Calculated properties

crystal & space group & functional & volume [Å³ per atom] \\
\hline
Cr$_{3}$Mn$_{3}$Zn$_{2}$C$_{2}$ & P$\bar{4}$m2, No. 115 & GGA-PBE & 11.6 \\